Ti on Si's site in a stack of amorphous HfO2 and amorphous SiO2 between TiN(001) electrodes with 1.7 more O per nm², 2.8 Å from the electrode's outer plane at interface 2 (with the amorphous SiO2), at a site bonded to 4 O, 8.6×10¹³ per cm² by PBEsol (remark: one site in one model; not checked against measurements) -> formation energy at the electrode's Fermi level (against hcp Ti and Si) -0.58 eV